Simulation summary

With r²SCAN+rVV10, we obtain for AgC5O3NH4S [C2, #5] a layer spacing in the crystal of 3.37 Å and a shortest contact between layers of 2.38 Å.
Calculations on the potassium plutonium tin sulfide KPuSnS3 [P21/m, #11] with r²SCAN+rVV10 yield a layer spacing in the crystal of 11.00 Å and a shortest contact between layers of 3.41 Å.